Calculated properties

Compound & Symmetry & Case & Functional & Remark & Result \\
\hline
the gas-phase silylation VCl4 + SiH2Cl2 → V(SiHCl2)Cl3 + HCl & - & - & CCSD(T)//ωB97X-D3(BJ) & not checked against measurements & enthalpy of reaction at 298 K 101.3 kJ/mol \\
In dangling bond (back-bonded to two P and one O) near the Al2O3/In-terminated InP(001) interface & - & 0.4 Å into the InP from interface 2, the lower cation-terminated (001) face of InP against Al2O3, total charge +1, reaction: In-H + H in a bond of the channel → bare In + H2 & r2SCAN + harmonic transition-state theory & one path at one site in one model; the bonds that change differ from those named; the reactants have a lower arrangement; only H's modes are counted; no tunnelling; not checked against measurements & ratio of forward rate constants for H and D, kf(H)/kf(D), at 125 °C 2.9; ratio of forward rate constants for H and D, kf(H)/kf(D), at 400 °C 2.0 \\
Si hopping along the Al/TiN coincidence interface (Al(111) ∥ TiN(111), Ti-terminated) & - & surface cell ratio 13:12, misorientation 16.1°, ε1 = -1.7% and ε2 = -1.7% in TiN & DFT-r2SCAN & this method missed its lab check; an idealized interface; may depend on the cell's width & Em(Si_i) along [-101], interstitial or interstitialcy 0.73 eV; Em(Si_i) along [1-21], interstitial or interstitialcy 0.73 eV \\
a free-standing (211) film of 5 cation layers cut from antipolar orthorhombic (Pbca) ZrO2 & - & indexed on a 10.1 × 5.3 × 5.1 Å cell, with 3 HF taken up on each face per 91 Å² cell & r2SCAN on r2SCAN+rVV10 geometries & not checked against measurements & specific surface energy (mean of both faces, relative to the crystal and free HF at 0 K) 0.19 J m⁻²; formation energy relative to monoclinic P21/c bulk and gas-phase HF at 0 K 94.6 meV per cation; parent-crystal ΔE vs. bulk monoclinic (P21/c) 39.8 meV per cation; ΔE per adsorbed HF with respect to the clean film (negative when adsorption is favored) -1.991 eV \\
ZnEt2 adsorbed on zinc-blende ZnS(110), with one H2S for each top Zn, a third of them split into SH and H & - & coverage 0.82 per nm², intact & HSE06-D3//r2SCAN+rVV10 & not checked against measurements & energy of adsorption, negative when adsorption is favorable -0.78 eV \\
hydroxylated α-cristobalite SiO2(101) (single silanols, 4.9 OH/nm²) & - & band of the Si-O stretch of OH bonded to Hf and Si (one mode per cell) at the reacting site before the step O-HfCl3* + MeOH → O-HfCl2(OMe)* + HCl (earlier: HfCl4 binds at O-H and loses Cl as HCl), 1.6 nm² supercell & rev-vdW-DF2 & such values missed their lab check in r2SCAN+rVV10; less sure, as it couples to atoms that were held & ν̃_harm 800 cm⁻¹ \\
gallium impurity at the CSL Σ5 (310)[001] symmetric tilt boundary in fcc aluminum & - & 1 solute atom per 1.01 nm² & DFT-r2SCAN & only its sign was checked against measurements & solute-induced change in the work of separation per solute atom in the Rice-Wang model, solute staying where cleavage leaves it (negative = embrittling) -0.29 eV; ΔW_sep (solute at its as-cleaved surface site) -0.05 J m⁻² \\
reaction TiCp2(NH)* + H* → TiCp(NH)* + CpH* on N/Ti-terminated TiN(100) & - & - & harmonic transition-state theory on rev-vdW-DF2 & this method missed its lab check on barriers; only an estimate, as no saddle converged & log10(kf/s⁻¹) at 200 °C, per site at unit coverages 4.6; log10(kf/s⁻¹) at 300 °C, per site at unit coverages 6.2; log10(kf/s⁻¹) at 400 °C, per site at unit coverages 7.3; log10 of the reverse rate constant in s⁻¹ at 300 °C, per site at unit coverages 10.2 \\
3-atom Ru cluster on hydroxylated monoclinic HfO2(-111), with 2.3 terminal OH and 2.3 bridging OH per nm² & - & lowest-energy geometry found, no chemical reaction with the support & rev-vdW-DF2 & the same calculation in r2SCAN+rVV10 missed its lab check; the intact adatom is only metastable; rests on an intact structure that is metastable against reacting with the surface & island binding energy per atom with respect to well-separated adatoms (> 0 if bound) 0.93 eV; ΔE for detaching one adatom to infinite separation on the surface 1.50 eV \\
Si3H8_ad → SiH3SiH2_ad + SiH3_ad on Co-precovered CoSi2(111) (Si-term., 5.4 Co_ad/nm²) & - & 1.12 nm² surface supercell & RPBE//rev-vdW-DF2 & the program warned about an electronic state; the path may rise further; only an estimate, as no saddle converged & reverse activation barrier from the separately adsorbed products 2.68 eV; apparent activation barrier, referenced to the gas-phase reactant -1.38 eV \\
sapphire (alumina) & - & Hf-Y pair (Hf_Al–Y_Al), charge +1, atom: Hf with 6 O at 1.99 to 2.09 Å, part of the defect & DFT-r2SCAN & - & ground-state q_Bader(Hf) 2.60 e \\
breaking of the Ge-O bond in a cluster model of SiGe, GeH(SiH3)2-OH, on reaction with H3PO4 in the aqueous phase & - & associative pathway, 3 additional explicit waters, etchant concentration 1 mol/L & PBE0-D3(BJ)/SMD//B3LYP-D4 & this method missed its lab check & effective activation Gibbs energy at 25 °C (maximum rise above the lowest preceding minimum, reactants included) 41.9 kJ/mol; log10 of the reaction rate per bond in 1/s from the Eyring equation at 25 °C with 1 M etchant 5.5 \\
conversion of MoF6(g) and 14/3 SiH3Cl(g) into MoSi2(s), 7/6 SiCl4(g), 3/2 SiF4(g) and 7 H2(g) & - & - & r2SCAN+rVV10//rev-vdW-DF2 & this method missed its lab check, putting depositions too far uphill & electronic reaction energy ΔEr -8.79 eV; reaction Gibbs energy at 200 °C with all gaseous species at partial pressures of 1 bar -10.59 eV; reaction Gibbs energy at 300 °C with all gaseous species at partial pressures of 1 bar -10.92 eV; reaction Gibbs energy at 400 °C with all gaseous species at partial pressures of 1 bar -11.26 eV \\
4H-silicon carbide & - & Mo dopant on a Si site (Mo_Si), 4H polytype, charge +1, spin 1/2, on the quasi-cubic site of Si, about Cs symmetry, nucleus: C with 3 Si at 1.88 to 1.91 Å and 1 Mo at 1.98 Å, 1.98 Å from the atom with the most spin, mean of 2 alike & DFT-HSE06 & - & isotropic ¹³C hyperfine coupling constant -13.6 MHz; anisotropic ¹³C HFC A_aniso (A∥ = A_iso + 2A_aniso) 2.08 MHz; ∫(ρ↑ − ρ↓) dV over the atom's Voronoi cell 0.016 electrons; l = 0 projected spin population in the atom's PAW sphere -0.002 electrons; atomic p spin population ρp (PAW sphere) -0.007 electrons \\
beta-silicon nitride & - & Rh dopant on a Si site (Rh_Si), charge 0, spin 1/2, about Cs symmetry, nucleus: Rh with 4 N at 1.84 to 2.00 Å, part of the defect and with the most spin & DFT-HSE06 & transition-metal guests' couplings missed their lab check; the orbital term is left out, and may be large & ¹⁰³Rh isotropic hyperfine parameter a 31.9 MHz; anisotropic ¹⁰³Rh hyperfine constant b (A∥ = a + 2b) 16.7 MHz \\
pristine copper (111) substrate & - & O atom (in OH; bonded to H, and to 3 Cu of the surface) of the adsorbed product of the step H2O → OH* + H* (H2O dissociates at a bond to H), adsorbed at an areal density of 1.14/nm² & r2SCAN ΔSCF on r2SCAN+rVV10 geometries & not checked against measurements; the product may have lower forms & work-function-corrected O 1s binding energy shift vs. O with 2 bonded H neighbours in H2O vapour (Φ of the adsorbate-free surface added) -3.85 eV; oxygen 1s chemical shift (initial-state part, relative to oxygen bonded to 2 H in H2O vapour, after adding the work function of the surface without adsorbates) 1.14 eV; final-state (FS) term of the O 1s CLS (ref. O bound to 2 H in H2O gas, adsorbate-free surface WF added) -4.99 eV \\
bare In0.5Ga0.5As(110) & - & I atom (bonded to In of the surface) of reacted SiH2I2 (split into H2ISi (on As) and I (on In)), coverage 0.69 per nm² & PBEsol ΔSCF on r2SCAN+rVV10 geometries & not checked against measurements; the alloy is an ordered stand-in; other products may be lower & EB(I 3d5/2) − EB(I 3d5/2, I bonded to Si in SiH2I2 gas) -2.87 eV \\
In2O3 in the amorphous phase & - & O atom (bonded to 3 In; 3.54 Å from the defect) at interstitial H (charge +1; as a hydroxyl; nearest metals In at 2.7 Å, In at 2.7 Å, In at 2.7 Å, In at 3.2 Å and In at 3.8 Å) & DFT-r2SCAN & such values missed their lab check; a learned potential made the glass; the structure isn't a minimum in HSE06 & ¹⁷O quadrupole coupling C_Q (eQV_zz/h) 5.76 MHz; asymmetry ηQ of the quadrupole coupling tensor 0.30 \\
zirconium & P63/mmc, hexagonal & C in an interstitial position (C_i), energetically preferred site, C with 6 neighboring Zr & DFT-r2SCAN & - & nearest C–Zr separation 2.27 angstrom; distance between the C atom and the closest Zr site of the perfect lattice 2.27 angstrom \\
gaseous SFCl & - & name: chlorofluorosulfur & G0W0@ωB97X-D3(BJ)//ωB97X-D3(BJ) & - & binding energy of occupied level 1 counted down from the HOMO, degenerate levels counted once 9.9 eV; binding energy of occupied level 2 counted down from the HOMO, degenerate levels counted once 13.0 eV; binding energy of occupied level 3 counted down from the HOMO, degenerate levels counted once 13.6 eV; binding energy of occupied level 4 counted down from the HOMO, degenerate levels counted once 14.0 eV; binding energy of occupied level 5 counted down from the HOMO, degenerate levels counted once 17.0 eV; binding energy of occupied level 6 counted down from the HOMO, degenerate levels counted once 17.1 eV \\
amorphous mixed oxide of indium, gallium and zinc in the atomic proportions 1:4:1 & - & O atom (bonded to 3 Ga; 3.69 Å from the defect) at an O vacancy holding two H (charge 0; as two H on metals; the missing O was bonded to 1 In, 1 Ga and 1 Zn; nearest metals Zn at 2.1 Å, Ga at 2.2 Å, In at 2.6 Å, Ga at 2.8 Å and Zn at 3.1 Å) & LAK on r2SCAN geometries & such values missed their lab check; a learned potential made the glass & ¹⁷O quadrupole coupling C_Q (eQV_zz/h) 3.85 MHz \\
hexagonal germanium dioxide & - & diffusion of interstitial vanadium, path: the lowest for long-range travel along one line, charge +2 & DFT-r2SCAN & a rival form or path lies close; not checked against measurements & migration volume (positive if pressure raises the barrier) -2.4 Å³ \\
polar orthorhombic Hf0.25Zr0.75O2 with Si substituting for 6.25% of the cations & - & no applied stress, random alloy modelled by one Zr23Hf7Si2O64 SQS, single-domain, axis convention: 1 the longest axis, 3 parallel to P on the fluorite-referenced branch & DFT-HSE06 & not checked against measurements; the polar phase is strongly distorted; a more distorted form of the stress-free polar phase is lower & piezoelectric coefficient e33 -2.28 C m⁻²; piezoelectric coefficient e31 -2.94 C m⁻²; piezoelectric coefficient e32 -1.70 C m⁻²; piezoelectric coefficient e15 -0.62 C m⁻²; piezoelectric coefficient e24 0.70 C m⁻² \\
P-doped ZnO (P63mc, 1.39% of Zn sites substituted, 5.9×10²⁰ cm⁻³) & - & ordered doping, neutral 3m-symmetry centers, lattice parameters constrained to those of the undoped r2SCAN crystal & DFT-r2SCAN & the same calculation in HSE06 missed its lab check & relative change in optical effective mass due to spin-orbit coupling for the undoped host with rigid bands at the same electron density 0.0 % \\